Simulation summary

NpPd$_2$Ge$_2$ (I4/mmm, #139), (1 0 0) face, film 4.1 angstroms in thickness by HISS -> density of states within about 0.2 eV of the Fermi level 0.528 states/eV per atom, spin polarisation near the Fermi level 7.89 %, largest spin moment on one atom 3.826 μB
Ga5N4P (R3m), neutral Ga vacancy (site 2 of 5), 30-atom cell by r2SCAN+D4+SOC -> density of states within about 0.4 eV of the Fermi level 0.262 states/eV per atom
SnPt$_3$S$_2$Se$_6$ (Pm, #6), 2D form, thickness of 2 layers by HSE06+D3 -> cleavage energy 0.30 J/m2
MoGeSi (P4/mmm, #123) by PET-OMat-S (machine-learned potential) (remark: without LO-TO splitting) -> top optical phonon 394 cm-1
BaScAuS$_3$ (P2$_1$/m, #11) by HSE06 -> volume 23.1 Å³/atom
Ni3Ga2Al (P-3m1), (10-10) surface, 10.5 Å film by HSE06 -> calculated band gap 0.00 eV
Sr$_2$CaI$_6$, point defect S$_{I}$ (next to 2 Ca and 1 Sr) in a sheet, 1/18 substitution by r2SCAN+rVV10 -> ionization energy 6.86 eV
Hf$_4$C$_2$SbAs (P-6m2, #187), (11-20) face, film 8.4 angstroms in thickness by MVS -> density of states within about 0.2 eV of the Fermi level 0.341 states/eV per atom